Calculated properties

| Compound | Symmetry | System | Theory | Remark | Result |
|---|---|---|---|---|---|
| cubic yttria | Ia3̄ | copper replacing yttrium, charge 0, spin 1, on the Y site with 6 O at a mean 2.28 Å, about S6 symmetry, nucleus: Y with 6 O at 2.24 to 2.33 Å, 3.97 Å from the atom with the most spin, mean of 6 alike | r2SCAN on HSE06 geometries | hardly checked against measurements for such a metal; the isotropic part lacks core polarization | isotropic HFCC of ⁸⁹Y -1.47 MHz; ⁸⁹Y uniaxial hyperfine constant (A∥ − a_iso)/2 -0.45 MHz |
| the reaction Al(C2H5)2(Cp)* → Al(C2H5)(Cp)* + C2H5* on Al-terminated Ni2Al3(10-11) | - | - | r2SCAN+rVV10//rev-vdW-DF2 | the same calculation in rev-vdW-DF2 missed its lab check; no saddle was found on the path | maximum energy along the proposed reaction path, relative to the gas-phase reactant -1.93 eV |
| PF₃ adsorbed on Si-terminated IrSi(011) (axes b < a < c) with 10.2 P per nm² adsorbed beforehand | - | periodic surface cell of 1.57 square nanometres | rev-vdW-DF2 | the surface itself rearranges; the layer rearranges into a higher form than its reference, and a lower one may exist | Bader charge on the adsorbate (net) -0.44 e; ΔΦ_ads 0.17 eV; wavenumber of the stiffest harmonic adsorbate mode 797 1/cm |
| m-zirconium dioxide | - | manganese replacing zirconium, charge 0, spin 3/2, about C1 symmetry, nucleus: O with 1 Mn at 2.03 Å and 3 Zr at 2.17 to 2.31 Å, 2.03 Å from the atom with the most spin | r2SCAN on HSE06 geometries | in a test radical the isotropic part was over 25% off the all-electron value | ¹⁷O isotropic hyperfine coupling constant -1.27 MHz; anisotropic ¹⁷O hyperfine coupling constant b (A∥ = a + 2b) 1.81 MHz |
| beta-silicon nitride | - | hydrogen in an interstitial position adjacent to hydrogen in an interstitial position, total magnetic moment 1 μB for q = -1 and 0 μB for q = -2, metastable configuration at q = -1 | HISS | one charge is never the lowest (negative U); the pair isn't bound at some charges; this method missed its lab check | (-/2-) thermodynamic transition level above the valence band edge 2.93 eV; (-/2-) thermodynamic transition level below the conduction band edge 3.69 eV |
| H transfer from AlH₂(acac)* to the Mo(110) surface, forming AlH(acac)* | - | acac: acetylacetonate | rev-vdW-DF2 | this method missed its lab check | E_TS − E_IS, with the adsorbed reactant as initial state 0.07 eV; transition-state energy relative to the gas-phase reactant -3.45 eV |
| monoclinic HfO₂(001) after amination, bearing bridging NH₂ at 3.8 nm⁻² and bridging OH at 3.8 nm⁻² | - | band of the Mo-Cl stretch of Cl bonded to Mo (mixed with the skeletal bend at Hf bonded to N and six O; one mode per cell) at the reacting site after the step N-H* + MoO2Cl2 → N-MoO2Cl* + HCl, slab model with a cell area of 1.1 nm² | PBEsol | not checked against measurements; the product may have lower forms; less sure, as it couples to atoms that were held | IR intensity per cell with the field normal to the surface 22 km/mol |
| diffusion of the pair of substitutional S and a vacancy on Si sites along the (131) twin boundary in C54 TiSi2 | - | with a the shortest axis and c the longest | r²SCAN | not checked against measurements | [101̄] migration barrier 2.13 eV; migration energy barrier for the in-plane direction perpendicular to [101̄] 2.30 eV; migration barrier along the easiest direction, referenced to bulk 1.24 eV; migration barrier in the easiest direction minus the bulk's, plus the segregation energy -0.27 eV |
| aqueous cleavage of the Si-B bond of SiH2(OH)-BH3⁻ (a cluster model of boron-doped silicon) by OH⁻ with N(CH3)4⁺ | - | reactants plus 3 explicit H2O, preformed etchant complex conc. 1 M, direct non-adduct route | r2SCAN-D4/SMD//B3LYP-D4 | this method missed its lab check | Δ‡G at 25 °C (greatest increase from the reactants or any preceding local minimum) 121.8 kJ mol⁻¹; log10 of the per-bond transition state theory rate in s⁻¹ at 25 °C with 1 M preformed etchant complex -8.6 |
| amorphous InGaZnO₄ cooled from the melt at 3 K/ps | - | O atom (bonded to 2 Ga and 1 Zn; 3.47 Å from the defect) at an O vacancy holding two H (charge +2; as one H on metal and a hydroxyl; the missing O was bonded to 2 In and 2 Zn; nearest metals In at 2.1 Å, In at 2.1 Å, Zn at 2.2 Å, Zn at 2.5 Å and Ga at 3.4 Å) | r²SCAN | not checked against measurements; a learned potential made the glass; without the cell's charged background, about 0.2 eV higher per unit of positive charge; with the core hole its sign may differ | initial-state O 1s binding energy relative to the average for oxygen in the defect-free film 0.58 eV; defect-induced initial-state shift in the O 1s binding energy of the same atom 0.48 eV |
| uncovered (111) face of iridium | - | band of the symmetric C-H stretch of CH3 bonded to C (one mode per cell) at the reacting site before the step Et* + H* → C2H6 (earlier: C2H6 dissociates at a bond to H), slab model with a cell area of 1.0 nm² | rev-vdW-DF2 | not checked against measurements | IR intensity per cell with the field normal to the surface 0.1 km/mol |
| ScF₃(100), fivefold site | - | reaction Sc(CF3COO)* + 2 F* → Sc vacancy + ScF2(CF3COO)(g) at a top Sc atom (originally bonded to 5 F), in-plane supercell area: 1.62 nm2 | rev-vdW-DF2//r2SCAN+rVV10 | not checked against measurements; includes a rearrangement of the surface; the vacancy's form may be peculiar to r2SCAN+rVV10 | desorption energy of the etching product 5.36 eV |
| aqueous equilibrium [Cd(SO4)(H2O)5] + SO4²⁻ ⇌ [Cd(SO4)2(H2O)4]²⁻ + H2O | - | ligand, in any protonation state: sulfate | LC-ωPBE-D3(BJ)/SMD//B3LYP-D4 with no outer waters | the same calculation in ωB97M-V/SMD missed its lab check; the method's mean absolute error on like measurements is 10.4 log units | log stability constant (log₁₀ K) at 25 °C 6.5 |
| dimer-reconstructed Si(100)-(2×1) surface with each dimer atom capped by one Cl | - | etch step (*Si)2(*SiCl)SiCl + Cl(g) → (*Si)2SiCl2 + *SiCl• (Cl• breaking the Si-Si dimer bond; biaxially strained by -2%), in-plane supercell area: 1.14 nm2 | HSE06-D3(BJ)//r2SCAN+rVV10 | not checked against measurements; without the halogen atom's spin-orbit coupling | adsorption energy of the unreacted molecule (negative = exothermic) -0.23 eV; E(product) − E(separated reactants) -1.37 eV |
| α-AlF₃(011̄2) with an added AlF₃ monomer | - | reaction Al* + F* + CF3COOH(g) → Al(CF3COO)* + HF(g) at the added Al atom (originally bonded to 5 F), in-plane supercell area: 1.92 nm2 | RPBE//r2SCAN+rVV10 | not checked against measurements; a state may be metastable | reaction energy ΔE for taking up the ligand 0.32 eV |
| dissociation of adsorbed MoF₅ into adsorbed MoF₄ and F on the I-covered, Si-terminated Mo₃Si(110) surface (5.2 I nm⁻²) | - | periodic surface cell of 1.35 square nanometres | harmonic transition-state theory on r2SCAN+rVV10//rev-vdW-DF2 | the same calculation in rev-vdW-DF2 missed its lab check on clean surfaces' barriers; may be too fast, as any rise to the separated fragments isn't counted | log10(k_f/s⁻¹) at 200 °C 8.1; log10(k_f/s⁻¹) at 300 °C 8.9; log10(k_f/s⁻¹) at 400 °C 9.6; log10 of the reactive sticking probability at 300 °C, assuming no blocking by the layer 0.0 |
| bare (110) surface of RuO₂ | - | ordered monolayer of the thiol C18H38S (R-SH → RS* + H*, R = octadecyl, H* on a surface anion) | BEEF-vdW on rev-vdW-DF2 geometries | this kind of calculation missed its lab check; r2SCAN+rVV10's magnetism here may be an artefact; at one density or more, without spin, though the layer may be magnetic | packing density with the lowest energy per molecule among 2.55, 3.4 and 5.1 2.55 molecules/nm² |
| magnesia (MgO) | - | vacancy on the oxygen sublattice adjacent to titanium replacing magnesium, charge +1, spin 1/2, about C2v symmetry, nucleus: Ti with 5 O at 2.01 to 2.13 Å, part of the defect and with the most spin | DD-PBE0 on HSE06 geometries | transition-metal guests' couplings missed their lab check; the orbital term is left out, and may be large | ⁴⁷Ti anisotropic hyperfine coupling b (A∥ = a + 2b) 17.2 MHz |
| the reaction AlI3* → AlI2* + I* on Al/Co-terminated CoAl(110) precovered with 3.3 PF3 per nm² | - | 0.91 nm² cell | harmonic transition-state theory on optB88-vdW//rev-vdW-DF2 | the same calculation in rev-vdW-DF2 missed its lab check on clean surfaces' barriers; an adsorbed state may be short-lived; the layer rearranges into a higher form than its reference, and a lower one may exist; may be too fast, as any rise to the separated fragments isn't counted | log10(k_f/s⁻¹) at 200 °C 8.6; log10(k_f/s⁻¹) at 300 °C 9.3; log10(k_f/s⁻¹) at 400 °C 9.7 |
| Ru(10-10) with 1.1 Cl per nm² on its terrace | - | etch step *RuCl3 + *Cl → RuCl4(g) (the Ru is an adatom, and takes Cl from the terrace), 0.92 nm² cell | rev-vdW-DF2//r2SCAN+rVV10 | not checked against measurements; a structure isn't fully relaxed; its electronic state is in doubt; r2SCAN+rVV10's magnetism here may be an artefact; the open-shell product is less sure | overall activation barrier including product desorption (maximum energy increase from any state to a subsequent one) 8.19 eV |
| a-InGaZnO (In:Ga:Zn = 1:3:2) | - | In atom (bonded to 5 O; to 6 O without the defect; 2.44 Å from the defect) at an O vacancy with one H 2.1 Å away (charge -1; as H on metal; the missing O was bonded to 1 In, 1 Ga and 1 Zn; the metals nearest to the vacant site are Zn at 1.5 Å, Ga at 1.6 Å, In at 2.4 Å, Ga at 3.1 Å and Zn at 3.3 Å) | r²SCAN | not checked against measurements; a learned potential made the glass; the structure isn't a minimum in HSE06; metals trap two of the electrons, and in HSE06 such forms are almost never as stable as charge +1; without the cell's charged background, about 0.2 eV higher per unit of positive charge; with the core hole its sign may differ | initial-state In 1s binding energy relative to the average for indium in the defect-free film 0.38 eV; defect-induced initial-state shift in the In 1s binding energy of the same atom 0.33 eV |
| indium zinc oxide (amorphous, 1 In per 1 Zn) | - | Zn atom (neighbours O at 1.95, 1.98, 2.00 and 2.07 Å; nearest metal Zn at 2.68 Å; 2.52 Å from the defect) at interstitial H (charge +1; as a hydroxyl; nearest metals Zn at 2.5 Å, Zn at 2.6 Å, Zn at 2.6 Å, In at 2.6 Å and In at 2.8 Å) | HSE06 ΔSCF on r2SCAN geometries | not checked against measurements; a learned potential made the glass; without the cell's charged background, about 0.2 eV higher per unit of positive charge | Zn 2p core-level binding energy shift relative to the Zn average in the defect-free film 0.49 eV |
| Se on Si's site near the interface of pseudomorphic Si0.75Ge0.25 on Si(001) | - | in Si₀.₇₅Ge₀.₂₅, 2.1 Å from interface 1, bonded to 4 Si atoms | TASK | one site in one model; shallow levels aren't counted | equilibrium trap charge state with the Fermi level at E_v of Si₀.₇₅Ge₀.₂₅ 2 e; most stable defect charge when the Fermi energy is at the bottom of the Si₀.₇₅Ge₀.₂₅ conduction band 0.00 e |
| gallium(III) phosphide (GaP) | - | vacancy on the phosphorus sublattice adjacent to magnesium replacing gallium, charge -3, spin 1/2, about Cs symmetry, nucleus: P with 4 Ga at 2.35 to 2.51 Å, 2.51 Å from the atom with the most spin, mean of 2 alike | HSE06 | the isotropic part lacks core polarization | ³¹P HFC A_xx (principal value of smallest magnitude) 228 MHz; ³¹P A-tensor principal component of second-largest magnitude 232 MHz; ³¹P HFC A_zz (principal value of largest magnitude) 297 MHz |
| indium zinc oxide (amorphous, 1 In per 3 Zn) | - | O atom (neighbours Zn at 1.90 Å (which has 4 O), Zn at 1.91 Å (4 O), Zn at 1.96 Å (4 O), In at 2.17 Å (6 O)), pristine structure from quench run 5, 1 eV line broadening, absolute energy scale set by the measured peak of ZnO | r2SCAN with a full core hole | such values missed their lab check; a learned potential made the glass | photon energy at which the O K-edge absorption cross section first reaches 0.25 Mb 532.69 eV; O K-edge XAS centroid (528–548 eV) 538.93 eV; photon energy of the 1st of 2 absorption maxima at the oxygen K edge 534.8 eV; hν at the 2nd of 2 O K-edge absorption maxima 538.0 eV |
| H_i defect in amorphous In-Ga-Zn oxide, cation ratio In:Ga:Zn = 1:1:2 | - | simulation cell of 162 atoms, sample ID 1 | HISS | a learned potential made the glass; not checked against measurements | charge transition level ε(+1/-1) below the CBM using the lowest-energy site of each charge state (-1 state restricted to the hydride) -0.61 eV; thermodynamic (+1/-1) level measured downwards from the conduction band minimum, with the site optimized separately for each charge state -0.42 eV |
| metal-insulator-metal stack (amorphous SiO₂, TiN(001) electrodes, O excess of 1.7 atoms/nm²) | - | Si atom (bonded to 2 O at 1.66 to 1.76 Å, 1 N at 1.93 Å and 1 Ti at 2.56 Å; 2.9 Å from the defect's centre; 2.0 Å into the amorphous SiO2 from the electrode's outer plane) at H on O's site (2.0 Å into the amorphous SiO2 from the electrode's outer plane) in a stack | LAK ΔSCF on r2SCAN geometries | atoms' shifts narrowly missed their lab check; one small model of the interface; the frozen core made Si's shifts 12% too large in test molecules | Si 2p BE shift vs. the same atom without the defect -1.66 eV |
| α-aluminum oxide | R3̄c | magnesium replacing aluminum adjacent to carbon replacing oxygen, charge 0, spin 1/2, about C1 symmetry, nucleus: Al with 5 O at 1.87 to 1.98 Å and 1 C at 1.94 Å, 1.94 Å from the atom with the most spin | DD-PBE0 on HSE06 geometries | - | e²qQ/h of ²⁷Al -12.4 MHz; spin-up minus spin-down electron count in the atom's Voronoi cell -0.001 electrons |
| In3AlAs4 | P-43m | Ag on Al's site, an ordered alloy | r2SCAN+rVV10 | - | r_min(Ag–As), charge state q = -1 2.54 angstrom; off-centre displacement of the Ag atom at charge -1 0.01 angstrom; r_min(Ag–As), charge state q = -2 2.54 angstrom; off-centre displacement of the Ag atom at charge -2 0.02 angstrom |
| hydrogen interstitial close to the amorphous La₂O₃/amorphous SiO₂ interface | - | host a-SiO₂, depth from interface 2: 3.5 Å, bonded neighbors: 1 O at q = +1, 1 Si at q = -1 | HSE06 | one site in one model; shallow levels aren't counted; includes a wider rearrangement of the stack; its depth differs with its charge | stable charge state at the VBM of amorphous La₂O₃ 1 e; stable defect charge for the Fermi level at the bottom of the conduction band of amorphous La₂O₃ -1 e |
| perovskite BaTiO3 with 1 Y for Ti and 1 F for O in 8 formula units | - | lowest arrangement found, stress-free, space group P1, pseudocubic axes a ≤ b ≤ c, single domain at 0 K and fixed strain | LDA | the same calculation in r2SCAN+rVV10 missed its lab check; the field probably drives it into or near another form; the cell is polar, so this may be a frozen ferroelectric's response | ΔP_a at E = 1 MV/cm (stiffer polarity) 3.88 μC/cm2 |
| aqueous [TeO(C2H3O2)2(OH)3]⁻ | - | octahedral, singlet, ligand bound by 2 carboxyl O; ligand, in any protonation state: acetate | ωB97M-V/SMD//B3LYP-D4 with 12 explicit outer waters | - | sum of IAO charges on the outer-shell water molecules -0.32 e |